First-principles data

r2SCAN meta-GGA predicts that Ca2BiI (calcium bismuth iodide) (space group R-3m, no. 166) has a ΔE_f of -1.42 eV/atom.
r2SCAN meta-GGA predicts that Hg2Zn2S3Se (space group P3m1) has a ΔE_f of -0.56 eV/atom.